Q: What does r2SCAN meta-GGA give for the C_O-H complex near the amorphous Al2O3/bixbyite In2O3(001) interface (in bixbyite In2O3, 6.2 Å from interface 1) (remark: one site in one model; a metastable level in HSE06; the same calculation in HSE06 missed its lab check)?
A: The ε(+2/+1) relative to the valence band maximum of bixbyite In2O3 is 1.56 eV and the ε(0/-1) relative to the valence band maximum of bixbyite In2O3 is 1.61 eV.